Formula & Space group & Theory & Cell volume per atom [Å3/atom] \\
\hline
Zr2MoCd & Fm-3m & DFT-r2SCAN & 20 \\